Relaxed structures from a DFT study of a free-standing 0.79 nm diameter [100] nanowire of RhSi (Pnma); 20 atoms per repeat

They can include metastable forms, forms that only their symmetry keeps from distorting, and reference structures, such as a clean host or a free molecule. Many lattices were held, and may come from another functional.

A wire (10 Rh and 10 Si atoms), relaxed in PBEsol:
20
Lattice="5.5466 0 0 0 19.3 0 0 -9.65 16.7143" pbc="T F F"
Si 1.139 4.978 5.702
Rh 2.681 3.194 6.015
Rh 2.682 6.713 6.217
Rh 5.421 3.128 6.269
Rh 5.422 6.75 6.477
Si 3.918 4.905 6.957
Si 3.88 1.847 7.556
Si 1.499 2.959 7.94
Si 3.881 7.876 7.901
Si 1.499 6.725 8.157
Rh 0.109 4.809 8.625
Rh 0.029 1.565 9.083
Rh 2.847 4.767 9.365
Rh 0.029 7.98 9.451
Rh 2.752 1.883 9.589
Rh 2.752 7.606 9.917
Si 4.489 3.258 10.191
Si 4.489 6.172 10.359
Si 1.206 3.391 10.612
Si 1.206 5.992 10.76

A wire (10 Rh and 10 Si atoms), relaxed in PBEsol:
20
Lattice="5.5466 0 0 0 19.3 0 0 -9.65 16.7143" pbc="T F F"
Si 1.208 4.973 5.77
Rh 2.676 3.15 6.026
Rh 5.406 3.148 6.232
Rh 2.677 6.755 6.232
Rh 5.408 6.733 6.436
Si 3.888 4.906 6.945
Si 3.923 1.854 7.579
Si 1.457 2.897 7.93
Si 3.925 7.866 7.922
Si 1.459 6.788 8.152
Rh 0.126 4.812 8.582
Rh 0.028 1.538 9.146
Rh 2.857 4.769 9.327
Rh 0.029 8 9.514
Rh 2.756 1.889 9.595
Rh 2.756 7.601 9.92
Si 4.491 3.281 10.174
Si 4.491 6.152 10.337
Si 1.21 3.404 10.589
Si 1.209 5.984 10.735

A wire (10 Rh and 10 Si atoms), relaxed in r2SCAN:
20
Lattice="5.5466 0 0 0 19.3 0 0 -9.65 16.7143" pbc="T F F"
Si 1.067 4.977 5.701
Rh 2.69 3.216 6.025
Rh 2.69 6.688 6.224
Rh 5.437 3.091 6.306
Rh 5.437 6.781 6.518
Si 3.961 4.904 6.959
Si 3.831 1.786 7.532
Si 3.831 7.938 7.883
Si 1.531 2.957 7.961
Si 1.531 6.726 8.177
Rh 0.128 4.808 8.644
Rh 0.02 1.523 9.018
Rh 2.877 4.765 9.421
Rh 0.02 8.031 9.39
Rh 2.751 1.844 9.597
Rh 2.751 7.646 9.928
Si 4.508 3.206 10.174
Si 4.508 6.227 10.346
Si 1.206 3.379 10.595
Si 1.207 6.007 10.745
